First-principles data

## orthorhombic InAlPAs (Pmm2, #25)
rSCAN results
directional harmonic mean hole mass ⟨1/mh*⟩⁻¹: 0.227 mₑ